rhombohedral Pd3Rh2 in R-3m, rhombohedral was studied in a calculation of the electrons' pair interaction (RPA screening on LDA's bands), where its screened Coulomb parameter N(EF)⟨W⟩_FS equals 0.58.
Zr8N7 in C2/m was studied in a calculation of the electrons' pair interaction (RPA screening on LDA's bands), where its screened Coulomb parameter N(EF)⟨W⟩_FS equals 0.18.
Within a calculation of the electrons' pair interaction (RPA screening on LDA's bands), cubic MoSc in Pm-3m, cubic is found to have a screened Coulomb parameter N(EF)⟨W⟩_FS of 0.56.
Within a calculation of the electrons' pair interaction (RPA screening on LDA's bands), Ba2NiRh in R3m is found to have a screened Coulomb parameter N(EF)⟨W⟩_FS of 0.36.